- monoclinic Se3Ta2 (No. 11), (001) biaxial strain, ε∥ = +3%, ε⊥ = 0: HSE06 electronic density of states near the Fermi level (within about 0.2 eV) 0.269 states/eV per atom, ΔE vs. the undeformed cell 15.66 meV atom⁻¹, average in-plane stress (tensile positive) 4.086 GPa